tetragonal CuPdLa2 (P4/mmm, #123); DFT-HSE06; volume: 24.9 Å³ per atom
cubic Rh3Nb (Pm-3m, #221), -3% biaxial strain in the (110) plane; r2SCAN-L; density of states within about 0.2 eV of the Fermi level: 0.579 states/eV per atom; mean Fermi velocity: 5.151 10⁵ m/s; energy relative to the unstrained cell: 47.60 meV/atom; mean in-plane stress, positive in tension: -17.51 GPa
L12 TiPd3 (Pm-3m), +1% biaxial strain in the (001) plane; DFT-r2SCAN (remark: without LO-TO splitting); highest zone-center phonon frequency: 213 cm⁻¹
cubic CuNi4W (F-43m, #216); optB86b-vdW; density of states within about 0.2 eV of the Fermi level: 0.963 states/eV per atom